Relaxed structures from a DFT study of the reaction O-Sn(iPr)(NMe2)2* + H2O → O-Sn(iPr)(NMe2)(OH)* + HNMe2 (co-reactant's ligand exchange; following O-H* + Sn(iPr)(NMe2)3 → O-Sn(iPr)(NMe2)2* + HNMe2; the grafted Sn is bonded to one O of the surface) on α-cristobalite SiO2(101) with 4.9 single silanols per nm²

They can include metastable forms, forms that only their symmetry keeps from distorting, and reference structures, such as a clean host or a free molecule. Many lattices were held, and may come from another functional. Learned potentials proposed many of the starting structures, and made any amorphous part.

A slab (7 C, 34 H, 2 N, 64 O, 32 Si and 1 Sn atoms), relaxed in r2SCAN+rVV10 with the first 40 atoms held:
140
Lattice="12.8567 0 0 -2.0524 12.6918 0 0 0 25" pbc="T T F"
H 7.08 2.814 6
H 3.353 5.987 6
H -0.375 9.16 6
H 8.755 12.333 6
H 1.73 0.184 6.474
H 10.859 3.357 6.474
H 7.132 6.53 6.474
H 3.405 9.703 6.474
O 5.86 1.102 7.332
O 2.133 4.275 7.332
O 11.262 7.448 7.332
O 7.535 10.621 7.332
Si 6.589 2.542 7.355
Si 2.862 5.715 7.355
Si -0.866 8.888 7.355
Si 8.264 12.061 7.355
Si 2.254 0.295 7.843
O 9.267 0.518 7.774
Si 11.383 3.467 7.843
O 5.539 3.691 7.774
Si 7.656 6.64 7.843
O 1.812 6.864 7.774
Si 3.929 9.813 7.843
O 10.941 10.037 7.774
O 0 2.816 7.898
O 9.129 5.989 7.898
O 5.402 9.162 7.898
O 1.675 12.335 7.898
Si 5.232 0.017 8.345
O 2.383 1.84 8.29
Si 1.505 3.19 8.345
O 11.512 5.013 8.29
Si 10.634 6.363 8.345
O 7.785 8.186 8.29
Si 6.907 9.536 8.345
O 4.058 11.358 8.29
O 7.806 2.577 8.414
O 4.078 5.75 8.414
O 0.351 8.923 8.414
O 9.481 12.096 8.414
Si 10.777 11.24 8.842
Si 9.108 1.718 8.855
O 10.408 2.678 8.865
Si 5.375 4.89 8.858
O 6.681 5.844 8.868
Si 1.651 8.066 8.853
O 2.956 9.019 8.866
O -0.773 12.191 8.867
O 5.25 0.643 9.843
O 1.526 3.869 9.799
O 10.638 6.987 9.837
O 6.972 10.165 9.824
O 10.541 10.659 10.327
O 8.939 1.134 10.352
O 5.161 4.317 10.357
O 1.454 7.508 10.359
O 0.107 2.157 11.19
Si 0.869 3.587 11.235
O 5.509 8.48 11.219
O 1.774 11.634 11.211
Si 4.616 0.357 11.304
O 9.218 5.328 11.301
Si 9.998 6.748 11.299
Si 6.3 9.897 11.257
O -0.167 4.771 11.596
O 5.267 11.094 11.568
O 3.601 1.55 11.709
O 8.989 7.956 11.66
Si 11.075 10.866 11.835
Si 9.414 1.33 11.89
Si 5.649 4.49 11.894
Si 1.943 7.692 11.892
O -0.326 10.195 12.002
O 10.903 0.75 12.138
O 7.124 3.871 12.092
O 3.423 7.087 12.108
O -1.626 12.43 12.216
Si 12.457 1.124 12.341
O 9.504 2.893 12.282
O 2.056 3.621 12.32
O 5.765 6.049 12.304
O 2.037 9.245 12.339
O 5.777 0.31 12.438
Si 8.657 4.265 12.396
O 11.181 6.768 12.407
Si 4.977 7.451 12.358
O 7.436 9.905 12.407
Si 1.195 10.633 12.352
O 8.38 0.51 12.824
Si 3.322 2.728 12.791
Si -0.366 5.887 12.753
O 0.912 6.88 12.845
Si 8.791 9.104 12.794
O 10.042 10.126 12.834
Si 5.078 12.169 12.77
O 4.627 3.692 12.867
O -0.127 1.818 13.795
O 5.296 8.093 13.824
O 1.324 11.39 13.753
O 8.773 4.898 13.889
H 5.297 9.056 13.913
H 0.815 1.885 14.043
O 2.81 2.165 14.215
H -0.429 4.222 14.238
H 9.662 5.106 14.202
O -0.665 5.157 14.178
O 5.016 11.387 14.183
O 8.681 8.482 14.287
H 7.947 7.874 14.433
H -0.627 9.294 14.575
H 4.217 11.001 14.643
H -1.467 11.836 14.685
H 3.264 1.498 14.823
H 2.292 8.628 14.876
H 5.782 0.633 15.08
H 5.267 2.216 15.677
H 3.821 8.268 15.675
C -0.764 9.28 15.661
Sn 1.425 11.365 15.717
C 2.884 8.823 15.774
H 11.059 8.958 15.832
C -1.572 11.674 15.76
C 5.292 1.143 15.91
N 3.167 10.261 15.9
H 10.271 11.291 15.925
N 3.924 0.653 16.087
H -0.098 8.521 16.079
C -0.556 10.661 16.278
H -1.498 12.648 16.251
H 2.345 8.423 16.646
H 5.906 1.014 16.812
H 4.944 10.002 16.98
H 3.24 2.34 17.134
C 3.978 10.509 17.093
H 4.177 11.576 17.207
C 3.303 1.253 17.267
H 2.286 0.877 17.406
H -0.591 10.601 17.37
H 3.513 10.133 18.017
H 3.873 1.06 18.188

A slab (7 C, 34 H, 2 N, 64 O, 32 Si and 1 Sn atoms), relaxed in r2SCAN+rVV10 with the first 40 atoms held:
140
Lattice="12.8567 0 0 -2.0524 12.6918 0 0 0 25" pbc="T T F"
H 7.08 2.814 6
H 3.353 5.987 6
H -0.375 9.16 6
H 8.755 12.333 6
H 1.73 0.184 6.474
H 10.859 3.357 6.474
H 7.132 6.53 6.474
H 3.405 9.703 6.474
O 5.86 1.102 7.332
O 2.133 4.275 7.332
O 11.262 7.448 7.332
O 7.535 10.621 7.332
Si 6.589 2.542 7.355
Si 2.862 5.715 7.355
Si -0.866 8.888 7.355
Si 8.264 12.061 7.355
Si 2.254 0.295 7.843
O 9.267 0.518 7.774
Si 11.383 3.467 7.843
O 5.539 3.691 7.774
Si 7.656 6.64 7.843
O 1.812 6.864 7.774
Si 3.929 9.813 7.843
O 10.941 10.037 7.774
O 0 2.816 7.898
O 9.129 5.989 7.898
O 5.402 9.162 7.898
O 1.675 12.335 7.898
Si 5.232 0.017 8.345
O 2.383 1.84 8.29
Si 1.505 3.19 8.345
O 11.512 5.013 8.29
Si 10.634 6.363 8.345
O 7.785 8.186 8.29
Si 6.907 9.536 8.345
O 4.058 11.358 8.29
O 7.806 2.577 8.414
O 4.078 5.75 8.414
O 0.351 8.923 8.414
O 9.481 12.096 8.414
Si 10.775 11.239 8.846
Si 9.109 1.72 8.854
O 10.409 2.68 8.865
Si 5.376 4.888 8.854
O 6.68 5.845 8.867
Si 1.652 8.065 8.854
O 2.955 9.02 8.867
O -0.774 12.188 8.868
O 5.249 0.657 9.832
O 1.519 3.855 9.807
O 10.68 7.003 9.824
O 6.916 10.17 9.831
O 5.177 4.289 10.344
O 10.514 10.665 10.332
O 8.954 1.153 10.359
O 1.469 7.491 10.357
O 0.137 2.132 11.231
O 9.218 5.318 11.206
O 1.77 11.645 11.19
Si 4.603 0.374 11.288
Si 0.879 3.575 11.251
Si 10.002 6.735 11.255
O 5.494 8.491 11.258
Si 6.268 9.917 11.286
O -0.172 4.753 11.607
O 8.975 7.933 11.589
O 3.576 1.565 11.675
O 5.256 11.111 11.661
Si 11.055 10.836 11.844
Si 9.426 1.359 11.897
Si 5.664 4.487 11.877
Si 1.936 7.691 11.895
O -0.335 10.179 11.96
O 7.149 3.894 12.104
O 10.906 0.767 12.166
O 5.776 6.054 12.239
O 3.408 7.087 12.16
O 9.538 2.928 12.286
O 2.067 3.641 12.335
O 2.024 9.248 12.312
Si 1.181 10.635 12.317
O -1.656 12.389 12.267
O 5.764 0.368 12.415
Si 12.467 1.105 12.381
Si 8.686 4.294 12.352
O 11.149 6.749 12.4
Si 4.966 7.442 12.38
O 7.45 9.918 12.395
Si -0.383 5.883 12.746
Si 8.766 9.052 12.743
O 8.369 0.581 12.83
Si 3.336 2.732 12.779
O 0.884 6.886 12.837
O 10.04 10.047 12.836
Si 5.061 12.247 12.812
O 4.646 3.689 12.851
O 1.288 11.394 13.715
O -0.103 1.791 13.836
O 8.886 5.026 13.805
O 5.202 8.07 13.86
H 0.844 1.866 14.064
H 9.79 4.988 14.15
H 6.114 8.286 14.1
O 2.847 2.154 14.203
O -0.712 5.165 14.175
H 8.651 7.357 14.191
O 8.472 8.307 14.166
H -0.387 4.262 14.285
O 4.964 11.635 14.297
H -0.658 9.24 14.424
H 4.274 10.992 14.589
H 3.28 1.443 14.778
H 2.169 8.537 14.893
C -0.831 9.169 15.501
H 5.79 0.599 15.582
H 3.721 8.164 15.636
H 10.977 8.878 15.634
Sn 1.379 11.267 15.675
C 2.795 8.729 15.77
H -1.249 11.254 15.84
H -0.208 8.36 15.893
N 3.108 10.161 15.873
N 3.744 0.565 16.116
H 5.11 2.156 16.09
C -0.572 10.484 16.233
C 5.106 1.075 16.287
H 2.276 8.342 16.663
H 1.81 0.789 16.938
H 4.89 9.842 16.916
H 2.82 2.238 16.982
C 3.958 10.408 17.036
C 2.831 1.147 17.1
H 4.224 11.463 17.104
H 5.486 0.924 17.308
C -0.752 10.352 17.74
H 11.089 10.004 17.964
H 3.501 10.091 17.988
H 3.121 0.924 18.138
H -0.06 9.617 18.162
H -0.603 11.297 18.27

A slab (7 C, 34 H, 2 N, 64 O, 32 Si and 1 Sn atoms), relaxed in r2SCAN+rVV10 with the first 40 atoms held:
140
Lattice="12.8567 0 0 -2.0524 12.6918 0 0 0 25" pbc="T T F"
H 7.08 2.814 6
H 3.353 5.987 6
H -0.375 9.16 6
H 8.755 12.333 6
H 1.73 0.184 6.474
H 10.859 3.357 6.474
H 7.132 6.53 6.474
H 3.405 9.703 6.474
O 5.86 1.102 7.332
O 2.133 4.275 7.332
O 11.262 7.448 7.332
O 7.535 10.621 7.332
Si 6.589 2.542 7.355
Si 2.862 5.715 7.355
Si -0.866 8.888 7.355
Si 8.264 12.061 7.355
Si 2.254 0.294 7.843
O 9.266 0.518 7.774
Si 11.383 3.467 7.843
O 5.539 3.691 7.774
Si 7.656 6.64 7.843
O 1.812 6.864 7.774
Si 3.929 9.813 7.843
O 10.942 10.037 7.774
O 0 2.816 7.898
O 9.129 5.989 7.898
O 5.402 9.162 7.898
O 1.675 12.335 7.898
Si 5.232 0.017 8.345
O 2.383 1.84 8.29
Si 1.505 3.19 8.345
O 11.512 5.013 8.29
Si 10.634 6.363 8.345
O 7.785 8.186 8.29
Si 6.907 9.536 8.345
O 4.058 11.358 8.29
O 7.806 2.577 8.414
O 4.078 5.75 8.414
O 0.351 8.923 8.414
O 9.48 12.096 8.414
Si 10.776 11.239 8.845
Si 9.109 1.721 8.852
O 10.409 2.679 8.865
Si 5.376 4.888 8.856
O 6.68 5.845 8.867
Si 1.652 8.066 8.856
O 2.955 9.019 8.866
O -0.774 12.19 8.868
O 5.242 0.646 9.839
O 1.521 3.868 9.8
O 10.673 7.002 9.825
O 6.923 10.169 9.83
O 5.179 4.286 10.345
O 10.529 10.658 10.331
O 8.947 1.153 10.355
O 1.466 7.504 10.363
O 0.127 2.148 11.207
Si 0.871 3.589 11.239
O 9.196 5.333 11.213
O 1.76 11.651 11.226
Si 4.601 0.377 11.301
Si 9.991 6.744 11.257
O 5.482 8.5 11.253
Si 6.263 9.922 11.28
O -0.18 4.766 11.593
O 8.975 7.95 11.592
O 5.257 11.127 11.636
O 3.58 1.574 11.684
Si 11.054 10.848 11.846
Si 9.421 1.368 11.89
Si 5.656 4.492 11.881
Si 1.928 7.7 11.905
O -0.34 10.195 12.007
O 7.138 3.898 12.123
O 10.901 0.777 12.155
O 5.769 6.062 12.23
O 3.401 7.093 12.163
O -1.659 12.409 12.242
O 9.533 2.937 12.274
O 2.056 3.65 12.325
O 2.016 9.253 12.339
O 5.764 0.367 12.427
Si 12.46 1.124 12.359
Si 8.677 4.301 12.357
O 11.138 6.751 12.403
Si 4.959 7.449 12.376
O 7.436 9.923 12.398
Si 1.18 10.643 12.361
Si -0.392 5.886 12.743
Si 8.759 9.068 12.745
O 8.368 0.59 12.826
Si 3.322 2.743 12.782
O 0.874 6.889 12.839
O 10.026 10.073 12.834
Si 5.068 12.245 12.803
O 4.632 3.703 12.857
O -0.11 1.816 13.811
O 8.889 5.021 13.813
O 1.298 11.393 13.765
O 5.201 8.075 13.856
H 0.836 1.882 14.05
H 9.798 4.987 14.147
H 6.112 8.302 14.089
O 2.816 2.17 14.202
O -0.718 5.154 14.166
H 8.666 7.383 14.207
O 8.473 8.329 14.172
H -0.398 4.247 14.263
O 5.004 11.611 14.278
H -0.611 9.249 14.606
H 4.292 11.015 14.62
H -1.469 11.778 14.675
H 3.268 1.492 14.807
H 2.269 8.616 14.943
H 5.821 0.629 15.259
H 5.231 2.232 15.737
H 3.822 8.279 15.697
C -0.744 9.249 15.693
Sn 1.429 11.364 15.73
C 2.884 8.825 15.824
C -1.582 11.628 15.75
H 11.084 8.919 15.879
N 3.164 10.263 15.921
H 10.265 11.229 15.911
C 5.249 1.169 16.014
N 3.874 0.668 16.092
H -0.067 8.505 16.12
H -1.535 12.61 16.227
C -0.55 10.643 16.288
H 2.369 8.431 16.715
H 5.776 1.087 16.975
H 3.104 2.375 17.041
H 4.958 10.008 16.968
C 4.005 10.539 17.086
C 3.16 1.292 17.206
H 4.23 11.604 17.154
H 2.137 0.914 17.276
H -0.591 10.598 17.381
H 3.557 10.205 18.036
H 3.659 1.124 18.171

A slab (7 C, 34 H, 2 N, 64 O, 32 Si and 1 Sn atoms), relaxed in r2SCAN+rVV10 with the first 40 atoms held:
140
Lattice="12.8567 0 0 -2.0524 12.6918 0 0 0 25" pbc="T T F"
H 7.08 2.814 6
H 3.353 5.987 6
H -0.375 9.16 6
H 8.755 12.333 6
H 1.73 0.184 6.474
H 10.859 3.357 6.474
H 7.132 6.53 6.474
H 3.405 9.703 6.474
O 5.86 1.102 7.332
O 2.133 4.275 7.332
O 11.262 7.448 7.332
O 7.535 10.621 7.332
Si 6.589 2.542 7.355
Si 2.862 5.715 7.355
Si -0.866 8.888 7.355
Si 8.264 12.061 7.355
Si 2.254 0.295 7.843
O 9.267 0.518 7.774
Si 11.383 3.467 7.843
O 5.539 3.691 7.774
Si 7.656 6.64 7.843
O 1.812 6.864 7.774
Si 3.929 9.813 7.843
O 10.941 10.037 7.774
O 0 2.816 7.898
O 9.129 5.989 7.898
O 5.402 9.162 7.898
O 1.675 12.335 7.898
Si 5.232 0.017 8.345
O 2.383 1.84 8.29
Si 1.505 3.19 8.345
O 11.512 5.013 8.29
Si 10.634 6.363 8.345
O 7.785 8.186 8.29
Si 6.907 9.536 8.345
O 4.058 11.358 8.29
O 7.806 2.577 8.414
O 4.078 5.75 8.414
O 0.351 8.923 8.414
O 9.481 12.096 8.414
Si 10.776 11.239 8.846
Si 9.109 1.721 8.852
O 10.408 2.679 8.864
Si 5.376 4.888 8.854
O 6.68 5.845 8.867
Si 1.652 8.066 8.855
O 2.956 9.02 8.867
O -0.774 12.19 8.868
O 5.24 0.648 9.838
O 1.526 3.862 9.803
O 10.674 7.003 9.825
O 6.93 10.167 9.829
O 5.176 4.287 10.344
O 10.531 10.658 10.333
O 8.946 1.154 10.355
O 1.467 7.504 10.363
O 0.124 2.147 11.208
Si 0.875 3.584 11.243
O 9.202 5.332 11.215
O 5.488 8.497 11.249
O 1.757 11.651 11.219
Si 4.6 0.375 11.299
Si 9.996 6.744 11.259
Si 6.267 9.92 11.277
O -0.172 4.766 11.593
O 8.978 7.949 11.597
O 5.257 11.125 11.619
O 3.581 1.571 11.691
Si 11.053 10.848 11.849
Si 9.419 1.366 11.89
Si 5.656 4.491 11.878
Si 1.93 7.703 11.903
O -0.34 10.196 12.012
O 7.139 3.897 12.116
O 10.899 0.774 12.153
O 5.77 6.061 12.23
O 3.403 7.097 12.16
O -1.66 12.409 12.245
O 9.531 2.934 12.278
O 2.055 3.637 12.336
O 2.017 9.256 12.334
O 5.765 0.358 12.423
Si 12.456 1.123 12.359
Si 8.677 4.299 12.357
O 11.144 6.751 12.401
Si 4.962 7.449 12.375
O 7.437 9.925 12.397
Si 1.18 10.646 12.359
Si -0.386 5.886 12.743
Si 8.759 9.068 12.747
O 8.366 0.584 12.823
Si 3.327 2.739 12.791
O 0.878 6.892 12.839
O 10.025 10.074 12.838
Si 5.07 12.235 12.793
O 4.633 3.704 12.857
O -0.117 1.818 13.811
O 8.882 5.02 13.814
O 1.305 11.403 13.758
O 5.205 8.078 13.853
H 0.826 1.873 14.059
H 6.116 8.302 14.088
O 2.837 2.168 14.218
H 9.787 4.982 14.155
O -0.711 5.154 14.165
H 8.662 7.386 14.213
O 8.464 8.332 14.173
H -0.394 4.246 14.261
O 5.008 11.586 14.261
H 4.304 10.97 14.59
H -0.632 9.307 14.672
H -1.41 11.853 14.688
H 3.312 1.511 14.824
H 2.215 8.591 14.927
H 5.885 0.65 15.192
H 5.32 2.241 15.738
H 3.769 8.207 15.658
Sn 1.486 11.377 15.719
C 2.852 8.785 15.795
C -0.757 9.336 15.76
C -1.505 11.747 15.771
N 3.184 10.215 15.875
C 5.344 1.17 15.982
H 11.06 9.049 15.959
H 10.33 11.402 15.97
N 3.971 0.67 16.095
H 0.652 0.051 16.21
H -0.106 8.577 16.199
C -0.505 10.735 16.321
H 2.339 8.418 16.698
H 5.905 1.056 16.92
H 4.989 9.916 16.89
C 4.054 10.474 17.022
H 3.24 2.345 17.13
H 4.309 11.533 17.077
C 3.307 1.257 17.259
H 2.289 0.874 17.365
H -0.536 10.716 17.415
H 3.614 10.159 17.983
H 3.85 1.064 18.196

A slab (7 C, 36 H, 2 N, 65 O, 32 Si and 1 Sn atoms), relaxed in r2SCAN+rVV10 with the first 40 atoms held:
143
Lattice="12.8567 0 0 -2.0524 12.6918 0 0 0 25" pbc="T T F"
H 7.08 2.814 6
H 3.353 5.987 6
H -0.375 9.16 6
H 8.755 12.333 6
H 1.73 0.184 6.474
H 10.859 3.357 6.474
H 7.132 6.53 6.474
H 3.405 9.703 6.474
O 5.86 1.102 7.332
O 2.133 4.275 7.332
O 11.262 7.448 7.332
O 7.535 10.621 7.332
Si 6.589 2.542 7.355
Si 2.862 5.715 7.355
Si -0.866 8.888 7.355
Si 8.264 12.061 7.355
Si 2.254 0.295 7.843
O 9.267 0.518 7.774
Si 11.383 3.467 7.843
O 5.539 3.691 7.774
Si 7.656 6.64 7.843
O 1.812 6.864 7.774
Si 3.929 9.813 7.843
O 10.941 10.037 7.774
O 0 2.816 7.898
O 9.129 5.989 7.898
O 5.402 9.162 7.898
O 1.675 12.335 7.898
Si 5.232 0.017 8.345
O 2.383 1.84 8.29
Si 1.505 3.19 8.345
O 11.512 5.013 8.29
Si 10.634 6.363 8.345
O 7.785 8.186 8.29
Si 6.907 9.536 8.345
O 4.058 11.358 8.29
O 7.806 2.577 8.414
O 4.078 5.75 8.414
O 0.351 8.923 8.414
O 9.481 12.096 8.414
Si 9.101 1.721 8.844
Si 5.381 4.891 8.847
Si 10.776 11.242 8.849
O 10.411 2.669 8.868
O 6.681 5.85 8.866
Si 1.652 8.065 8.858
O 2.954 9.02 8.866
O -0.772 12.189 8.869
O 5.245 0.623 9.849
O 1.549 3.807 9.833
O 10.688 7.011 9.82
O 6.942 10.175 9.824
O 8.845 1.153 10.33
O 5.207 4.28 10.331
O 1.474 7.497 10.365
O 10.53 10.704 10.355
O 9.284 5.279 11.193
O 5.479 8.507 11.22
Si 4.629 0.364 11.322
O 0.142 2.099 11.253
Si 0.917 3.525 11.285
Si 10.034 6.713 11.257
Si 6.275 9.918 11.268
O 1.768 11.65 11.286
O -0.124 4.716 11.622
O 8.987 7.888 11.611
O 5.274 11.125 11.618
O 3.63 1.578 11.706
Si 9.396 1.317 11.838
Si 5.724 4.513 11.846
O 10.867 0.654 11.919
Si 1.951 7.682 11.904
Si 11.043 10.834 11.879
O -0.341 10.204 12.014
O 7.197 3.899 12.089
O 3.431 7.084 12.148
O 5.837 6.085 12.175
Si 12.359 1.082 12.342
O 9.576 2.873 12.255
Si 8.746 4.255 12.336
Si 4.99 7.448 12.349
O 2.016 9.235 12.34
O 2.078 3.558 12.406
O 11.193 6.728 12.388
O 7.446 9.887 12.386
Si 1.18 10.623 12.398
O -1.702 12.381 12.393
O 5.789 0.348 12.45
Si 8.755 9.018 12.748
O 8.388 0.559 12.834
Si 3.427 2.751 12.81
O 4.692 3.759 12.829
Si -0.35 5.853 12.752
O 0.917 6.855 12.848
O 10.027 10.016 12.84
Si 5.088 12.211 12.815
O 12.4 1.835 13.786
O 8.965 4.973 13.791
O 5.239 8.059 13.831
O 1.243 11.329 13.829
H 9.875 4.943 14.124
H 6.153 8.26 14.079
H -0.42 4.199 14.244
O -0.695 5.124 14.172
H 8.67 7.353 14.23
O 8.441 8.291 14.174
O 3.156 2.181 14.294
O 5.032 11.54 14.265
H -0.688 12.464 14.267
H 0.01 1.343 14.489
H 4.31 10.945 14.639
H 1.992 1.086 14.73
H 2.124 8.764 14.772
H 3.764 1.597 14.892
O 1.439 0.328 15.06
H -0.392 9.1 15.128
H -1.512 10.464 15.221
H 3.649 8.202 15.448
H 6.249 0.438 15.556
C 2.788 8.847 15.636
C -0.948 9.742 15.818
N 3.239 10.236 15.806
Sn 1.545 11.462 15.786
N 4.232 0.726 16.142
H 5.828 2.082 16.077
C 5.665 1.014 16.273
H 11.172 9.113 16.332
H 2.258 8.465 16.524
H 4.959 9.645 16.848
C -0.056 10.432 16.845
C 4.102 10.317 16.985
H 2.418 1.211 17.123
H 3.644 2.488 17.124
H 4.494 11.327 17.109
C 3.488 1.406 17.211
H 6.037 0.806 17.286
H -1.38 12.096 17.276
H 0.499 9.675 17.412
C -0.85 11.303 17.808
H 3.595 10.012 17.916
H 3.824 1.099 18.212
H -1.601 10.689 18.32
H -0.222 11.763 18.575

A slab (7 C, 36 H, 2 N, 65 O, 32 Si and 1 Sn atoms), relaxed in r2SCAN+rVV10 with the first 40 atoms held:
143
Lattice="12.8567 0 0 -2.0524 12.6918 0 0 0 25" pbc="T T F"
H 7.08 2.814 6
H 3.353 5.987 6
H -0.375 9.16 6
H 8.755 12.333 6
H 1.73 0.184 6.474
H 10.859 3.357 6.474
H 7.132 6.53 6.474
H 3.405 9.703 6.474
O 5.86 1.102 7.332
O 2.133 4.275 7.332
O 11.262 7.448 7.332
O 7.535 10.621 7.332
Si 6.589 2.542 7.355
Si 2.862 5.715 7.355
Si -0.866 8.888 7.355
Si 8.264 12.061 7.355
Si 2.254 0.295 7.843
O 9.267 0.518 7.774
Si 11.383 3.467 7.843
O 5.539 3.691 7.774
Si 7.656 6.64 7.843
O 1.812 6.864 7.774
Si 3.929 9.813 7.843
O 10.941 10.037 7.774
O 0 2.816 7.898
O 9.129 5.989 7.898
O 5.402 9.162 7.898
O 1.675 12.335 7.898
Si 5.232 0.017 8.345
O 2.383 1.84 8.29
Si 1.505 3.19 8.345
O 11.512 5.013 8.29
Si 10.634 6.363 8.345
O 7.785 8.186 8.29
Si 6.907 9.536 8.345
O 4.058 11.358 8.29
O 7.806 2.577 8.414
O 4.078 5.75 8.414
O 0.351 8.923 8.414
O 9.481 12.096 8.414
Si 9.105 1.72 8.85
Si 5.381 4.892 8.844
Si 10.776 11.242 8.849
O 10.41 2.673 8.867
O 6.681 5.85 8.865
Si 1.652 8.062 8.852
O 2.951 9.021 8.866
O -0.772 12.19 8.869
O 5.246 0.639 9.843
O 1.526 3.811 9.828
O 10.694 7.013 9.819
O 6.911 10.187 9.826
O 8.898 1.149 10.343
O 5.211 4.276 10.326
O 1.476 7.447 10.338
O 10.529 10.701 10.353
O 9.293 5.287 11.194
O 5.479 8.526 11.241
Si 4.622 0.384 11.315
O 0.15 2.104 11.3
Si 0.903 3.541 11.285
Si 10.04 6.722 11.257
Si 6.273 9.937 11.288
O 1.761 11.671 11.261
O -0.146 4.723 11.625
O 8.989 7.895 11.604
O 3.616 1.601 11.696
O 5.277 11.13 11.7
Si 5.743 4.523 11.834
Si 9.421 1.326 11.864
Si 1.971 7.654 11.867
Si 11.068 10.818 11.87
O 10.893 0.674 12.021
O -0.32 10.174 11.974
O 7.211 3.896 12.076
O 5.871 6.096 12.145
O 3.447 7.047 12.121
O 2.06 9.221 12.229
O 9.595 2.888 12.262
Si 8.755 4.263 12.336
Si 4.997 7.44 12.345
Si 1.206 10.593 12.344
O 5.778 0.377 12.446
Si 12.41 1.065 12.396
O 2.091 3.618 12.373
O 11.195 6.746 12.392
O 7.469 9.903 12.38
O -1.657 12.362 12.381
Si 8.769 9.024 12.745
O 8.384 0.589 12.844
Si 3.43 2.798 12.777
O 4.706 3.786 12.825
Si -0.346 5.871 12.75
O 0.931 6.86 12.83
O 10.052 10.007 12.838
Si 5.071 12.253 12.863
O 8.959 4.982 13.793
O 5.223 8.016 13.844
O 1.327 11.217 13.797
O 12.544 1.765 13.862
H 9.867 4.954 14.13
H 6.13 8.237 14.097
O -0.684 5.158 14.182
H 8.67 7.355 14.222
O 8.451 8.295 14.169
H -0.488 12.538 14.218
O 3.235 2.253 14.285
H -0.356 4.256 14.291
O 4.991 11.665 14.347
H 0.264 1.317 14.509
H 2.539 1.533 14.465
H 2.558 9.126 14.548
H 4.229 11.223 14.844
O 1.795 0.302 15.044
H -0.535 9.109 15.222
H -1.66 10.47 15.28
H 3.968 1.438 15.547
C 2.874 9.184 15.588
H 3.811 8.628 15.673
Sn 1.242 11.605 15.741
H 6.236 0.503 15.833
C -1.1 9.761 15.896
N 3.089 10.584 15.985
H 2.125 8.675 16.221
N 4.219 0.881 16.386
H 5.883 2.166 16.372
H 11.017 9.139 16.415
C 5.674 1.106 16.547
C -0.215 10.481 16.912
H 2.385 1.4 17.287
H -1.54 12.153 17.3
H 4.565 10.1 17.404
C 3.579 10.58 17.361
C 3.452 1.467 17.504
H 0.368 9.751 17.485
H 5.985 0.856 17.561
H 3.723 2.519 17.637
H 3.689 11.591 17.753
C -1.03 11.358 17.85
H 2.918 10.019 18.046
H 11.055 10.756 18.347
H 3.674 0.925 18.426
H -0.42 11.819 18.633
